Simulation summary

Within HSE06, the Sr–H complex (Sr_Hf–Hᵢ) in HfZrO₄ (Pc) (ordered alloy, ground-state structure in each charge state) (remark: not checked against measurements) is found to have a change in charged-state formation energy at EF = VBM, q = -1, hydrostatic ΔV/V = -1.5% of 304 meV, a change in charged-state formation energy at EF = VBM, q = -1, hydrostatic ΔV/V = +1.5% of -294 meV, an E_form(ε_biax = -2%) − E_form(ε_biax = 0), (001) plane, q = -1, EF = EV of 512 meV, an E_form(ε_biax = +2%) − E_form(ε_biax = 0), (001) plane, q = -1, EF = EV of -481 meV, a formation energy change ΔE_form at the VBM for defect charge -1 (uniaxial stress ∥ [100], -1% strain) of 58 meV and a formation energy change ΔE_form at the VBM for defect charge -1 (uniaxial stress ∥ [100], +1% strain) of -55 meV.
Within HSE06, the Bi–C complex (Bi_Si–Cᵢ) in Si (energetically preferred configuration in each charge state) is found to have a change in charged-state formation energy at EF = VBM, q = +1, hydrostatic ΔV/V = -1.5% of 225 meV, a change in charged-state formation energy at EF = VBM, q = +1, hydrostatic ΔV/V = +1.5% of -219 meV, a change in defect formation energy at -2% biaxial strain in the (001) plane, most favorable orientation, charge state +1, Fermi level at the VBM of 115 meV, a change in defect formation energy at +2% biaxial strain in the (001) plane, most favorable orientation, charge state +1, Fermi level at the VBM of -427 meV, a formation energy at -1% strain under [110] uniaxial stress relative to the unstrained crystal, charge state +1, energetically most favourable orientation, Fermi level at the valence band maximum of 39 meV and a formation energy at +1% strain under [110] uniaxial stress relative to the unstrained crystal, charge state +1, energetically most favourable orientation, Fermi level at the valence band maximum of -115 meV.
Within HSE06, the F–S complex (FO–SO) in m-HfO₂ (energetically preferred configuration in each charge state) (remark: the pair may not be bound; not checked against measurements) is found to have a change in charged-state formation energy at EF = VBM, q = +3, hydrostatic ΔV/V = -1.5% of 153 meV, a change in charged-state formation energy at EF = VBM, q = +3, hydrostatic ΔV/V = +1.5% of -197 meV, an E_form(ε_biax = -2%) − E_form(ε_biax = 0), (001) plane, q = +3, EF = EV of 253 meV, an E_form(ε_biax = +2%) − E_form(ε_biax = 0), (001) plane, q = +3, EF = EV of -429 meV, a formation energy change ΔE_form at the VBM for defect charge +3 (uniaxial stress ∥ [100], -1% strain) of -11 meV and a formation energy change ΔE_form at the VBM for defect charge +3 (uniaxial stress ∥ [100], +1% strain) of 0 meV.
Within HSE06, the Be–vacancy complex (BeGa–VAs) in GaAs (energetically preferred configuration in each charge state) is found to have a formation energy relative to the unstrained crystal at -1.5% hydrostatic volume strain, defect charge 0 of -137 meV, a formation energy relative to the unstrained crystal at +1.5% hydrostatic volume strain, defect charge 0 of 118 meV, a formation energy relative to the unstrained crystal at -2% biaxial strain in the (001) plane, most stable orientation, defect charge 0 of -371 meV, a formation energy relative to the unstrained crystal at +2% biaxial strain in the (001) plane, most stable orientation, defect charge 0 of 93 meV, a change in defect formation energy at -1% strain under uniaxial stress along [110] for charge state 0, most favorable orientation of -149 meV and a change in defect formation energy at +1% strain under uniaxial stress along [110] for charge state 0, most favorable orientation of 4 meV.
A Fe dopant on a Ga site (FeGa) in CuAu-I ordered InGaAs₂ (P4̄m2) (ordered alloy, ground-state structure in each charge state) was studied in HSE06 (remark: not checked against measurements), where its change in charged-state formation energy at EF = VBM, q = -1, hydrostatic ΔV/V = -1.5% equals 2 meV, its change in charged-state formation energy at EF = VBM, q = -1, hydrostatic ΔV/V = +1.5% equals -3 meV, its E_form(ε_biax = -2%) − E_form(ε_biax = 0), (001) plane, q = -1, EF = EV equals -34 meV, its E_form(ε_biax = +2%) − E_form(ε_biax = 0), (001) plane, q = -1, EF = EV equals -23 meV, its change in defect formation energy at -1% strain under uniaxial stress along [100] of the tetragonal cell for charge state -1, Fermi level at the VBM equals -45 meV and its change in defect formation energy at +1% strain under uniaxial stress along [100] of the tetragonal cell for charge state -1, Fermi level at the VBM equals -31 meV.
Within HSE06, a substitutional Pd dopant (PdC) in C (Fd3̄m) (energetically preferred configuration in each charge state) is found to have a change in charged-state formation energy at EF = VBM, q = +1, hydrostatic ΔV/V = -1.5% of 534 meV, a change in charged-state formation energy at EF = VBM, q = +1, hydrostatic ΔV/V = +1.5% of -520 meV, a change in defect formation energy at -2% biaxial strain in the (001) plane, most favorable orientation, charge state +1, Fermi level at the VBM of 1324 meV, a change in defect formation energy at +2% biaxial strain in the (001) plane, most favorable orientation, charge state +1, Fermi level at the VBM of -1065 meV, a formation energy at -1% strain under [110] uniaxial stress relative to the unstrained crystal, charge state +1, energetically most favourable orientation, Fermi level at the valence band maximum of 308 meV and a formation energy at +1% strain under [110] uniaxial stress relative to the unstrained crystal, charge state +1, energetically most favourable orientation, Fermi level at the valence band maximum of -339 meV.
The N–vacancy complex (NO–VO) in Si₂N₂O (Cmc2₁) (energetically preferred configuration in each charge state) was studied in HSE06 (remark: not checked against measurements), where its change in charged-state formation energy at EF = VBM, q = -1, hydrostatic ΔV/V = -1.5% equals -66 meV, its change in charged-state formation energy at EF = VBM, q = -1, hydrostatic ΔV/V = +1.5% equals 72 meV, its E_form(ε_biax = -2%) − E_form(ε_biax = 0), (001) plane, q = -1, EF = EV equals -232 meV, its E_form(ε_biax = +2%) − E_form(ε_biax = 0), (001) plane, q = -1, EF = EV equals 221 meV, its formation energy change ΔE_form at the VBM for defect charge -1 (uniaxial stress ∥ [100], -1% strain) equals -80 meV and its formation energy change ΔE_form at the VBM for defect charge -1 (uniaxial stress ∥ [100], +1% strain) equals 64 meV.
Within HSE06, a vanadium dopant on an Al site in AlN (energetically preferred configuration in each charge state) (remark: not checked against measurements) is found to have a formation energy relative to the unstrained crystal at -1.5% hydrostatic volume strain, defect charge 0 of 72 meV, a formation energy relative to the unstrained crystal at +1.5% hydrostatic volume strain, defect charge 0 of -70 meV, an E_form(ε_biax = -2%) − E_form(ε_biax = 0), (001) plane, q = 0 of 191 meV, an E_form(ε_biax = +2%) − E_form(ε_biax = 0), (001) plane, q = 0 of -207 meV, a formation energy relative to the unstrained crystal at -1% strain under [100] uniaxial stress, defect charge 0 of 34 meV and a formation energy relative to the unstrained crystal at +1% strain under [100] uniaxial stress, defect charge 0 of -37 meV.
The La–F complex (La_Ca–Fᵢ) in cubic CaF₂ (energetically preferred configuration in each charge state) was studied in HSE06 (remark: the supercell may bias an open shell's anisotropy; not checked against measurements), where its change in charged-state formation energy at EF = VBM, q = +1, hydrostatic ΔV/V = -1.5% equals 134 meV, its change in charged-state formation energy at EF = VBM, q = +1, hydrostatic ΔV/V = +1.5% equals -128 meV, its change in defect formation energy at -2% biaxial strain in the (001) plane, most favorable orientation, charge state +1, Fermi level at the VBM equals 316 meV, its change in defect formation energy at +2% biaxial strain in the (001) plane, most favorable orientation, charge state +1, Fermi level at the VBM equals -154 meV, its formation energy at -1% strain under [110] uniaxial stress relative to the unstrained crystal, charge state +1, energetically most favourable orientation, Fermi level at the valence band maximum equals 26 meV and its formation energy at +1% strain under [110] uniaxial stress relative to the unstrained crystal, charge state +1, energetically most favourable orientation, Fermi level at the valence band maximum equals -34 meV.
Within HSE06, the Be–Be complex (BeSi–BeSi) in 4H-SiC (energetically preferred configuration in each charge state) (remark: not checked against measurements) is found to have a change in charged-state formation energy at EF = VBM, q = -1, hydrostatic ΔV/V = -1.5% of -12 meV, a change in charged-state formation energy at EF = VBM, q = -1, hydrostatic ΔV/V = +1.5% of -2 meV, an E_form(ε_biax = -2%) − E_form(ε_biax = 0), (001) plane, q = -1, EF = EV of -301 meV, an E_form(ε_biax = +2%) − E_form(ε_biax = 0), (001) plane, q = -1, EF = EV of -122 meV, a formation energy at -1% strain under [100] uniaxial stress relative to the unstrained crystal, charge state -1, energetically most favourable orientation, Fermi level at the valence band maximum of -129 meV and a formation energy at +1% strain under [100] uniaxial stress relative to the unstrained crystal, charge state -1, energetically most favourable orientation, Fermi level at the valence band maximum of -53 meV.
Within HSE06, the S–Zr complex (SO–ZrSi) in quartz (SiO₂) (P3₂21) (energetically preferred configuration in each charge state) (remark: not checked against measurements) is found to have a formation energy relative to the unstrained crystal at -1.5% hydrostatic volume strain, defect charge 0 of 136 meV, a formation energy relative to the unstrained crystal at +1.5% hydrostatic volume strain, defect charge 0 of -133 meV, an E_form(ε_biax = -2%) − E_form(ε_biax = 0), (001) plane, q = 0 of 348 meV, an E_form(ε_biax = +2%) − E_form(ε_biax = 0), (001) plane, q = 0 of -333 meV, a change in defect formation energy at -1% strain under uniaxial stress along [100] for charge state 0, most favorable orientation of 12 meV and a change in defect formation energy at +1% strain under uniaxial stress along [100] for charge state 0, most favorable orientation of -121 meV.
The Be–vacancy complex (BeB–VN) in BN (F4̄3m) (energetically preferred configuration in each charge state) was studied in HSE06 (remark: not checked against measurements), where its formation energy relative to the unstrained crystal at -1.5% hydrostatic volume strain, defect charge 0 equals 9 meV, its formation energy relative to the unstrained crystal at +1.5% hydrostatic volume strain, defect charge 0 equals -20 meV, its formation energy relative to the unstrained crystal at -2% biaxial strain in the (001) plane, most stable orientation, defect charge 0 equals -28 meV, its formation energy relative to the unstrained crystal at +2% biaxial strain in the (001) plane, most stable orientation, defect charge 0 equals -84 meV, its change in defect formation energy at -1% strain under uniaxial stress along [110] for charge state 0, most favorable orientation equals -14 meV and its change in defect formation energy at +1% strain under uniaxial stress along [110] for charge state 0, most favorable orientation equals -32 meV.
Interstitial Ta in alpha-Al2O3 (R-3c) (in its lowest form at each charge) was studied in HSE06 (remark: not checked against measurements), where its change in charged-state formation energy at EF = VBM, q = +3, hydrostatic ΔV/V = -1.5% equals 630 meV, its change in charged-state formation energy at EF = VBM, q = +3, hydrostatic ΔV/V = +1.5% equals -613 meV, its E_form(ε_biax = -2%) − E_form(ε_biax = 0), (001) plane, q = +3, EF = EV equals 1318 meV, its E_form(ε_biax = +2%) − E_form(ε_biax = 0), (001) plane, q = +3, EF = EV equals -564 meV, its formation energy change ΔE_form at the VBM for defect charge +3 (uniaxial stress ∥ [100], -1% strain) equals 227 meV and its formation energy change ΔE_form at the VBM for defect charge +3 (uniaxial stress ∥ [100], +1% strain) equals -104 meV.
Within HSE06, the Sn–vacancy complex (SnIn–VP) in InP (energetically preferred configuration in each charge state) is found to have a formation energy relative to the unstrained crystal at -1.5% hydrostatic volume strain, defect charge 0 of -97 meV, a formation energy relative to the unstrained crystal at +1.5% hydrostatic volume strain, defect charge 0 of 76 meV, a formation energy relative to the unstrained crystal at +2% biaxial strain in the (001) plane, most stable orientation, defect charge 0 of -9 meV, a change in defect formation energy at -1% strain under uniaxial stress along [110] for charge state 0, most favorable orientation of -128 meV and a change in defect formation energy at +1% strain under uniaxial stress along [110] for charge state 0, most favorable orientation of -25 meV.
Fe on Ta's site in rock-salt TaC (Fm-3m) was studied in PBEsol (remark: not checked against measurements), where its formation energy change ΔE_form for a -1.5% hydrostatic change in cell volume equals -88 meV, its formation energy change ΔE_form for a +1.5% hydrostatic change in cell volume equals 75 meV, its ΔEf at +2% biaxial strain in the (001) plane equals 107 meV, its change in defect formation energy at -1% strain under uniaxial stress along [100] equals -51 meV and its change in defect formation energy at +1% strain under uniaxial stress along [100] equals 27 meV.
Within HSE06, C on O's site next to Zn on Ga's site in β-Ga2O3 (C2/m) (in its lowest form at each charge) (remark: the pair may not be bound; not checked against measurements) is found to have a change in charged-state formation energy at EF = VBM, q = -1, hydrostatic ΔV/V = -1.5% of 155 meV, a change in charged-state formation energy at EF = VBM, q = -1, hydrostatic ΔV/V = +1.5% of -154 meV, an E_form(ε_biax = -2%) − E_form(ε_biax = 0), (001) plane, q = -1, EF = EV of 626 meV, an E_form(ε_biax = +2%) − E_form(ε_biax = 0), (001) plane, q = -1, EF = EV of -720 meV, a formation energy change ΔE_form at the VBM for defect charge -1 (uniaxial stress ∥ [100], -1% strain) of 114 meV and a formation energy change ΔE_form at the VBM for defect charge -1 (uniaxial stress ∥ [100], +1% strain) of -112 meV.
Within HSE06, the W–O complex (W_In–Oᵢ) in cubic In₂O₃ (energetically preferred configuration in each charge state) (remark: not checked against measurements) is found to have a change in charged-state formation energy at EF = VBM, q = +3, hydrostatic ΔV/V = -1.5% of 121 meV, a change in charged-state formation energy at EF = VBM, q = +3, hydrostatic ΔV/V = +1.5% of -122 meV, a change in defect formation energy at -2% biaxial strain in the (001) plane, most favorable orientation, charge state +3, Fermi level at the VBM of 194 meV, a change in defect formation energy at +2% biaxial strain in the (001) plane, most favorable orientation, charge state +3, Fermi level at the VBM of -139 meV, a formation energy at -1% strain under [110] uniaxial stress relative to the unstrained crystal, charge state +3, energetically most favourable orientation, Fermi level at the valence band maximum of 14 meV and a formation energy at +1% strain under [110] uniaxial stress relative to the unstrained crystal, charge state +3, energetically most favourable orientation, Fermi level at the valence band maximum of -51 meV.
Within HSE06, Ag on Ge's site in diamond-cubic Ge (Fd-3m) (in its lowest form at each charge) (remark: the spin is unsure) is found to have a change in charged-state formation energy at EF = VBM, q = -1, hydrostatic ΔV/V = -1.5% of 37 meV, a change in charged-state formation energy at EF = VBM, q = -1, hydrostatic ΔV/V = +1.5% of -39 meV, a change in defect formation energy at -2% biaxial strain in the (001) plane, most favorable orientation, charge state -1, Fermi level at the VBM of -202 meV, a change in defect formation energy at +2% biaxial strain in the (001) plane, most favorable orientation, charge state -1, Fermi level at the VBM of -498 meV, a formation energy at -1% strain under [110] uniaxial stress relative to the unstrained crystal, charge state -1, energetically most favourable orientation, Fermi level at the valence band maximum of -107 meV and a formation energy at +1% strain under [110] uniaxial stress relative to the unstrained crystal, charge state -1, energetically most favourable orientation, Fermi level at the valence band maximum of -123 meV.
Within HSE06, an I dopant on a Te site (ITe) in CdTe (energetically preferred configuration in each charge state) (remark: not checked against measurements) is found to have a change in charged-state formation energy at EF = VBM, q = +1, hydrostatic ΔV/V = -1.5% of 56 meV, a change in charged-state formation energy at EF = VBM, q = +1, hydrostatic ΔV/V = +1.5% of -55 meV, an E_form(ε_biax = -2%) − E_form(ε_biax = 0), (001) plane, q = +1, EF = EV of 102 meV, an E_form(ε_biax = +2%) − E_form(ε_biax = 0), (001) plane, q = +1, EF = EV of 35 meV, a formation energy change ΔE_form at the VBM for defect charge +1 (uniaxial stress ∥ [110], -1% strain) of 52 meV and a formation energy change ΔE_form at the VBM for defect charge +1 (uniaxial stress ∥ [110], +1% strain) of 10 meV.
Within HSE06, the F–vacancy complex (FO–VAl) in rhombohedral LaAlO₃ (energetically preferred configuration in each charge state) (remark: rough, as the host's stress is far from linear; not checked against measurements) is found to have a change in charged-state formation energy at EF = VBM, q = -2, hydrostatic ΔV/V = -1.5% of 128 meV, a change in charged-state formation energy at EF = VBM, q = -2, hydrostatic ΔV/V = +1.5% of -144 meV, an E_form(ε_biax = +2%) − E_form(ε_biax = 0), (001) plane, q = -2, EF = EV of -568 meV, a formation energy at -1% strain under [100] uniaxial stress relative to the unstrained crystal, charge state -2, energetically most favourable orientation, Fermi level at the valence band maximum of -147 meV and a formation energy at +1% strain under [100] uniaxial stress relative to the unstrained crystal, charge state -2, energetically most favourable orientation, Fermi level at the valence band maximum of -127 meV.
Within HSE06, Nb on Sn's site next to Zn on Sn's site in rutile SnO2 (P42/mnm) (in its lowest form at each charge) (remark: the supercell may bias an open shell's anisotropy; not checked against measurements) is found to have a formation energy relative to the unstrained crystal at -1.5% hydrostatic volume strain, defect charge 0 of 4 meV, a formation energy relative to the unstrained crystal at +1.5% hydrostatic volume strain, defect charge 0 of -12 meV, an E_form(ε_biax = -2%) − E_form(ε_biax = 0), (001) plane, q = 0 of 60 meV, an E_form(ε_biax = +2%) − E_form(ε_biax = 0), (001) plane, q = 0 of -94 meV, a change in defect formation energy at -1% strain under uniaxial stress along [100] for charge state 0, most favorable orientation of 6 meV and a change in defect formation energy at +1% strain under uniaxial stress along [100] for charge state 0, most favorable orientation of -9 meV.
The Sn–vacancy complex (SnZn–VZn) in ZnO (energetically preferred configuration in each charge state) was studied in HSE06 (remark: not checked against measurements), where its change in charged-state formation energy at EF = VBM, q = +2, hydrostatic ΔV/V = -1.5% equals 135 meV, its change in charged-state formation energy at EF = VBM, q = +2, hydrostatic ΔV/V = +1.5% equals -186 meV, its E_form(ε_biax = -2%) − E_form(ε_biax = 0), (001) plane, q = +2, EF = EV equals 341 meV, its E_form(ε_biax = +2%) − E_form(ε_biax = 0), (001) plane, q = +2, EF = EV equals -569 meV, its formation energy at -1% strain under [100] uniaxial stress relative to the unstrained crystal, charge state +2, energetically most favourable orientation, Fermi level at the valence band maximum equals 88 meV and its formation energy at +1% strain under [100] uniaxial stress relative to the unstrained crystal, charge state +2, energetically most favourable orientation, Fermi level at the valence band maximum equals -39 meV.
A S dopant on a Zr site (SZr) in cubic ZrN was studied in PBEsol (remark: not checked against measurements), where its formation energy change ΔE_form for a -1.5% hydrostatic change in cell volume equals 138 meV, its formation energy change ΔE_form for a +1.5% hydrostatic change in cell volume equals -143 meV, its change in defect formation energy at -2% biaxial strain in the (001) plane, most favorable orientation equals 205 meV, its change in defect formation energy at +2% biaxial strain in the (001) plane, most favorable orientation equals -357 meV, its strain-induced shift in formation energy for the lowest-energy defect orientation, uniaxial stress along [100], -1% strain equals 51 meV and its strain-induced shift in formation energy for the lowest-energy defect orientation, uniaxial stress along [100], +1% strain equals -85 meV.
The As–N complex (AsGe–NO) in rutile GeO₂ (energetically preferred configuration in each charge state) was studied in HSE06 (remark: the supercell may bias an open shell's anisotropy; not checked against measurements), where its change in charged-state formation energy at EF = VBM, q = +1, hydrostatic ΔV/V = -1.5% equals 25 meV, its change in charged-state formation energy at EF = VBM, q = +1, hydrostatic ΔV/V = +1.5% equals -27 meV, its E_form(ε_biax = -2%) − E_form(ε_biax = 0), (001) plane, q = +1, EF = EV equals 34 meV, its E_form(ε_biax = +2%) − E_form(ε_biax = 0), (001) plane, q = +1, EF = EV equals -60 meV, its formation energy change ΔE_form at the VBM for defect charge +1 (uniaxial stress ∥ [100], -1% strain) equals -1 meV and its formation energy change ΔE_form at the VBM for defect charge +1 (uniaxial stress ∥ [100], +1% strain) equals -13 meV.
Within HSE06, an As dopant on a Ga site (AsGa) in GaP (energetically preferred configuration in each charge state) (remark: not checked against measurements) is found to have a change in charged-state formation energy at EF = VBM, q = +1, hydrostatic ΔV/V = -1.5% of 50 meV, a change in charged-state formation energy at EF = VBM, q = +1, hydrostatic ΔV/V = +1.5% of -49 meV, an E_form(ε_biax = -2%) − E_form(ε_biax = 0), (001) plane, q = +1, EF = EV of 144 meV, an E_form(ε_biax = +2%) − E_form(ε_biax = 0), (001) plane, q = +1, EF = EV of 51 meV, a formation energy change ΔE_form at the VBM for defect charge +1 (uniaxial stress ∥ [110], -1% strain) of 72 meV and a formation energy change ΔE_form at the VBM for defect charge +1 (uniaxial stress ∥ [110], +1% strain) of 7 meV.
F on N's site next to Sc on Ga's site in wurtzite GaN (P63mc) (in its lowest form at each charge) was studied in HSE06 (remark: not checked against measurements), where its formation energy relative to the unstrained crystal at -1.5% hydrostatic volume strain, defect charge 0 equals 180 meV, its formation energy relative to the unstrained crystal at +1.5% hydrostatic volume strain, defect charge 0 equals -183 meV, its E_form(ε_biax = -2%) − E_form(ε_biax = 0), (001) plane, q = 0 equals 140 meV, its change in defect formation energy at -1% strain under uniaxial stress along [100] for charge state 0, most favorable orientation equals 6 meV and its change in defect formation energy at +1% strain under uniaxial stress along [100] for charge state 0, most favorable orientation equals -58 meV.
Within HSE06, Sr on La's site next to Zr on La's site in hexagonal La2O3 (P-3m1) (in its lowest form at each charge) (remark: not checked against measurements) is found to have a formation energy relative to the unstrained crystal at -1.5% hydrostatic volume strain, defect charge 0 of -60 meV, a formation energy relative to the unstrained crystal at +1.5% hydrostatic volume strain, defect charge 0 of 39 meV, an E_form(ε_biax = -2%) − E_form(ε_biax = 0), (001) plane, q = 0 of -228 meV, an E_form(ε_biax = +2%) − E_form(ε_biax = 0), (001) plane, q = 0 of 130 meV, a change in defect formation energy at -1% strain under uniaxial stress along [100] for charge state 0, most favorable orientation of -43 meV and a change in defect formation energy at +1% strain under uniaxial stress along [100] for charge state 0, most favorable orientation of -34 meV.
Within HSE06, Nb on Zr's site next to Sr on Zr's site in monoclinic ZrO2 (P21/c) (in its lowest form at each charge) (remark: not checked against measurements) is found to have a change in charged-state formation energy at EF = VBM, q = -1, hydrostatic ΔV/V = -1.5% of 168 meV, a change in charged-state formation energy at EF = VBM, q = -1, hydrostatic ΔV/V = +1.5% of -176 meV, an E_form(ε_biax = +2%) − E_form(ε_biax = 0), (001) plane, q = -1, EF = EV of -356 meV, a formation energy change ΔE_form at the VBM for defect charge -1 (uniaxial stress ∥ [100], -1% strain) of 81 meV and a formation energy change ΔE_form at the VBM for defect charge -1 (uniaxial stress ∥ [100], +1% strain) of -88 meV.
A Co dopant on a Zn site (CoZn) in ZnSe (energetically preferred configuration in each charge state) was studied in HSE06 (remark: not checked against measurements), where its formation energy relative to the unstrained crystal at -1.5% hydrostatic volume strain, defect charge 0 equals -6 meV, its formation energy relative to the unstrained crystal at +1.5% hydrostatic volume strain, defect charge 0 equals 5 meV, its E_form(ε_biax = -2%) − E_form(ε_biax = 0), (001) plane, q = 0 equals -8 meV, its E_form(ε_biax = +2%) − E_form(ε_biax = 0), (001) plane, q = 0 equals 5 meV, its formation energy relative to the unstrained crystal at -1% strain under [110] uniaxial stress, defect charge 0 equals -2 meV and its formation energy relative to the unstrained crystal at +1% strain under [110] uniaxial stress, defect charge 0 equals 1 meV.